An In atom (with a share of the trapped electrons; neighbours O at 2.13, 2.20, 2.29 and 2.33 Å; nearest metal Zn at 2.66 Å; 1.62 Å from the defect) at an O vacancy (charge 0; the missing O was bonded to 1 In, 2 Ga and 1 Zn; nearest metals In at 1.6 Å, Zn at 2.0 Å, Ga at 2.3 Å, Ga at 2.5 Å and Ga at 2.8 Å) in amorphous InGaZnO4 was studied in r2SCAN ΔSCF (remark: not checked against measurements; a learned potential made the glass), where its In 3d core-level binding energy shift relative to the In average in the defect-free film equals -0.59 eV.